First-principles data

compound, case, theory, remark, result
amorphous InZnO_x (In/Zn = 1/5), "O atom (bonded to 4 Zn; 2.96 Å from the defect) at an O vacancy holding one H (charge +1; as H on metal; the missing O was bonded to 2 In and 1 Zn; nearest metals Zn at 2.0 Å, In at 2.1 Å, In at 2.5 Å, Zn at 2.8 Å and Zn at 3.2 Å)", LAK on r²SCAN geometries, such values missed their lab check; a learned potential made the glass, oxygen-17 quadrupolar coupling C_Q -2.35 MHz
α-cristobalite SiO2(101) slab with single (Q3) silanols at a coverage of 4.9 nm⁻², "C atom (bonded to 2 H, O and C; one of 4 alike) of intact adsorbed Zr(OEt)4, areal coverage of 0.61 per square nanometer", PBEsol ΔSCF on r²SCAN+rVV10 geometries, not checked against measurements, "core-level C 1s binding-energy shift (relative to C bonded to 2 H, O and C in gaseous Zr(OEt)4) -0.02 eV"